How well do first-principles methods describe LiVO2 (Fd-3m)?

### Density
| source | value | notes |
|---|---|---|
| r2SCAN | 4.29 g/cm³ | calculated |
| r²SCAN+rVV10 | 4.34 g/cm³ | calculated |
| experiment | 4.23 g/cm³ | high-pressure form, cubic, single crystal |